Compound  Space group  Theory  Highest Γ-point phonon frequency of the simulation cell [1/cm]
BP  P63/mmc  r²SCAN+rVV10  975.2